Simulation summary

potassium lanthanum fluoride K3LaF6 (space group C2/m), (010) surface, d_slab = 10.0 Å | HSE | average nearest-neighbor distance ⟨dNN⟩ 2.393 Å | slab thickness d between the centres of the outermost atoms 9.268 Å | minimum distance between any two atoms 2.240 Å